First-principles data

At the LDA level, TiNb3C2N2 [R3m] shows an electronic DOS in a window of about ±0.4 eV centered on the Fermi energy of 0.331 states/eV per atom.
At the LDA level, a neutral Mg-site vacancy (next to 9 Mg and 3 Ni) in Mg5Ni [P-62m, no. 189] (36 atoms per supercell) shows an electronic DOS in a window of about ±0.4 eV centered on the Fermi energy of 0.474 states/eV per atom.
According to r²SCAN, ordered BaSb0.75As0.25 [P1, no. 1] has an electronic DOS in a window of about ±0.4 eV centered on the Fermi energy of 0.212 states/eV per atom and an energy relative to the composition-weighted average of BaSb and BaAs in their C2/m forms of 15.68 meV/atom.
According to r2SCAN+D3(BJ), an O dopant on a C site in La3Rh2C2N3 [I4/mmm, no. 139] (site fraction 1/10) has an electronic DOS in a window of about ±0.4 eV centered on the Fermi energy of 0.263 states/eV per atom.
According to r²SCAN, Ti substituting for Hf in Co2HfSi2 [I4/mmm] (1 in 5) has an electronic DOS in a window of about ±0.4 eV centered on the Fermi energy of 0.486 states/eV per atom.
At the HSE06 level, Hf5ZrC3N3 [Amm2, no. 38] shows an electronic DOS in a window of about ±0.4 eV centered on the Fermi energy of 0.180 states/eV per atom.
At the HSE12s level, ordered Hf0.5Zr0.5Ge [Pmc21, no. 26] shows an electronic DOS in a window of about ±0.4 eV centered on the Fermi energy of 0.238 states/eV per atom.
At the OFR2 level, Ti4BN2 [Cmcm, no. 63] shows an electronic DOS in a window of about ±0.4 eV centered on the Fermi energy of 0.466 states/eV per atom.
At the vdW-DF2 level, Ag3Al4 [R3, no. 146] shows an electronic DOS in a window of about ±0.4 eV centered on the Fermi energy of 0.328 states/eV per atom.
According to MS-B86bl, 9R-BaRuO3 has an electronic DOS in a window of about ±0.4 eV centered on the Fermi energy of 0.588 states/eV per atom.
According to r2SCAN+SOC, a neutral interstitial N atom in Sc6PtTe2 [P31m, no. 157] (27 atoms per supercell) has an electronic DOS in a window of about ±0.4 eV centered on the Fermi energy of 0.860 states/eV per atom.
According to r²SCAN, Ni12In2AlGa [I4/mmm, no. 139] has an electronic DOS in a window of about ±0.4 eV centered on the Fermi energy of 0.701 states/eV per atom, a spin polarisation in the vicinity of the Fermi level of -48.72 % and a maximum spin magnetic moment on a single atom of 0.436 Bohr magnetons.